DFT results

| formula | case | theory | remark | result |
|---|---|---|---|---|
| amorphous InGaZnO4 quenched at 3 K/ps | O atom (neighbours Ga at 1.96 Å (which has 5 O), Zn at 2.04 Å (4 O), In at 2.09 Å (5 O), In at 2.47 Å (6 O)), sample 6, generated by quenching, no defect introduced, smeared by 1 eV, energy axis anchored to the peak position measured for ZnO | r2SCAN with a full core hole | not checked against measurements; a learned potential made the glass | peak cross-section of the O K-edge absorption (1st of 2 peaks) 1.18 Mb; peak cross-section of the O K-edge absorption (2nd of 2 peaks) 0.79 Mb |
| amorphous ternary oxide containing indium and zinc in a mole ratio of 1 to 1 | O atom (neighbours In at 2.08 Å (which has 5 O), In at 2.12 Å (6 O), In at 2.12 Å (6 O)), sample 5, generated by quenching, no defect introduced, smeared by 1 eV, energy axis anchored to the peak position measured for ZnO | LAK with a full core hole on r2SCAN geometries | not checked against measurements; a learned potential made the glass | peak cross-section of the O K-edge absorption (1st of 2 peaks) 1.12 Mb; peak cross-section of the O K-edge absorption (2nd of 2 peaks) 0.91 Mb |
| amorphous ternary oxide containing gallium and zinc in a mole ratio of 1 to 5 | mean spectrum of 8 random O atoms, sample 1, generated by quenching, no defect introduced, smeared by 1 eV, energy axis anchored to the peak position measured for ZnO | r2SCAN with a full core hole | not checked against measurements; a learned potential made the glass | peak cross-section of the O K-edge absorption (the only peak) 1.07 Mb |